Simulation summary

Calculations on orthorhombic AlGaSSe$_2$ (Imm2) (m/n superlattice, m = 1, n = 1) with DFT (LDA) (remark: doubtful: it includes the strain energy of another functional's geometry) yield an energy of formation of -0.7 eV per atom.
Calculations on tetragonal Ti$_4$CoCuAl$_4$ (P4mm) (m/n superlattice, m = 2, n = 2) with GAM yield an energy of formation of -0.4 eV per atom.
With DFT-PBEsol, we obtain for orthorhombic Mn$_4$Fe$_2$AlGa (Pmmm) (m/n superlattice, m = 2, n = 2) an energy of formation of -0.1 eV per atom.
Calculations on rhombohedral Sc$_4$Cu$_2$ZnAl (R$\bar{3}$m) with DFT-HSE06 yield an energy of formation of -0.4 eV per atom.
With DFT-r2SCAN, we obtain for Sr3CaCu2Sb2 (P-4m2) an energy of formation of -0.6 eV per atom.
Calculations on orthorhombic MoWBC$_2$ (Imm2) (m/n superlattice, m = 1, n = 1) with DFT-r2SCAN yield an energy of formation of 0.3 eV per atom.
Calculations on YFeC2 (Cc) with DFT-HSE06 (remark: doubtful: it includes the strain energy of another functional's geometry) yield an energy of formation of 0.0 eV per atom.
With rev-vdW-DF2, we obtain for monoclinic HfZrTi$_2$Te$_8$ (P2/m) (m/n superlattice, m = 2, n = 2) an energy of formation of -0.8 eV per atom.
Calculations on a two-dimensional crystal of neptunyl difluoride (NpO$_2$F$_2$) with rev-vdW-DF2 yield an energy of formation of -3.0 eV per atom.
With PET-OMAD-S (machine-learned potential), we obtain for TiVB2 (C2/m) (2 + 2 superlattice) an energy of formation of -0.9 eV per atom.
Calculations on rhombohedral V$_3$Mo$_3$Sn$_2$ (R32) (m/n superlattice, m = 1, n = 1) with TPSS (remark: doubtful: it includes the strain energy of another functional's geometry) yield an energy of formation of -0.1 eV per atom.
Calculations on cubic LiNbFeSn (F$\bar{4}$3m) with DFT (LDA) (remark: doubtful: it includes the strain energy of another functional's geometry) yield an energy of formation of -0.3 eV per atom.